Calculated properties

compound, symmetry, case, theory, remark, result
Cd4Pb3S5Se2, "P1, #1", "Sn replacing Pb (Sn_Pb) (site 3 of 3), on 1 of 6 sublattice sites", r²SCAN, doubtful: it includes the strain energy of another functional's geometry, substitution energy 0.5 eV
U2N2Te, "I4/mmm, #139", "(101) face, 11.0 Å slab", PBEsol+D3(BJ)-ATM, -, work function 2.2 eV
Rb5H3Cl2, "C2/m, #12", "(100) face, 12.5 Å slab", HSE06, -, calculated smallest direct gap 3.273 eV
Zr4Fe2As3 (zirconium iron arsenide), "Amm2, #38", -, r²SCAN, -, density 7.468 g/cm³; mean distance to the nearest neighbour 2.617 Å; lattice constant a 3.659 Å; lattice constant b 12.14 Å; lattice constant c 7.020 Å; mean distance from Zr to its 11 nearest neighbours 2.950 Å
Ta2NbCr5N4 (tantalum niobium chromium nitride), "P4mm, #99", "neutral N monovacancy (V_N) (next to 1 Cr, 4 Nb and 1 Ta), 48-atom supercell, referenced to the pure elements", r²SCAN, doubtful: it includes the strain energy of another functional's geometry, defect formation energy 2.7 eV
Rb3NaBe2F8 (rubidium sodium beryllium fluoride), "P-3m1, #164", "Li replacing Be (Li_Be), x_Li = 12.5%", HSE06, -, calculated widest gap near the Fermi level 6.005 eV; calculated gap between filled and empty levels 2.427 eV; net spin moment of the cell 1 μB; largest spin moment on one atom 0.602 μB
Sc3NiC4 (scandium nickel carbide), "Immm, #71", "(100) face, 5.1 Å slab", r2SCAN+rVV10, -, density of states within about 0.2 eV of the Fermi level 0.609 states/eV per atom
intermetallic SrIn8, "I4/mmm, #139", "(100) face, 14.7 Å slab", PBEsol, -, work function 3.8 eV
BiFeSbF8, "Cm, #8", -, PBEsol+DMFT, -, largest lasting moment of a d shell in the paramagnet 3.923 μB; largest instantaneous moment of a d shell 3.933 μB
intermetallic WCr2, -, "(10-10) surface slab, about 8 Å thick, with molybdenum in place of the outermost chromium", HISS, -, density of states within about 0.2 eV of the Fermi level 0.560 states/eV per atom
SnNb4C2S, "P-6m2, #187", "neutral Sn monovacancy (V_Sn), 32-atom supercell, referenced to the pure elements", PET-OMAD-S (machine-learned potential), -, defect formation energy 1.5 eV
RhGaO4 (rhodium gallium oxide), "I4_1md, #109", -, HSE06, doubtful: it includes the strain energy of another functional's geometry, energy of formation -1.0 eV/atom
TiRh2Ni, P4/mmm, -, PET-OMat-S (machine-learned potential), -, volume 13 Å³/atom
Sc4Ni4Ga3Si (scandium nickel gallium silicide), "P2/m, #10", -, r²SCAN, -, mean distance from Ga to its 6 nearest neighbours 2.521 Å; mean distance from Si to its 6 nearest neighbours 2.459 Å
intermetallic Sr2Pd4Zn3Al, "P-4m2, #115", -, HSE06, -, density of states within about 0.4 eV of the Fermi level 0.343 states/eV per atom
sulphotsumoite (Bi3Te2S), -, "Ta replacing Bi (Ta_Bi) (next to 3 Bi), on 1 of 18 sublattice sites", rVV10, -, lattice constant a 4.363 Å; lattice constant c 23.76 Å; mean distance from the doped site to its 3 nearest neighbours 2.894 Å; change in volume per atom -2.077 %